Computed values

HSE06 run on nitrogen dangling bond with two Si neighbours and one Ga neighbour plus an added F atom, near the interface of Si₃N₄ grown on the polar faces of Al₀.₂₅Ga₀.₇₅N, d = 1.4 Å into a-Si₃N₄ from the metal-polar (0001) Al₀.₂₅Ga₀.₇₅N interface (#1) (remark: one site in one model; the site was built around H, so may be tight; a lower structure may be missing; the passivant doesn't stay bonded at the defect; the defect moves or rebonds away from this site; not checked against measurements) finished: E_bind(F) referenced to F interstitial 4.7 Å deep in a-Si₃N₄, EF = (EV + EC)/2 of Al₀.₂₅Ga₀.₇₅N, positive for binding = -1.09 eV, binding energy of F relative to an interstitial F 4.7 Å into the amorphous Si₃N₄, EF at the conduction-band minimum of Al₀.₂₅Ga₀.₇₅N (positive = bound) = -1.94 eV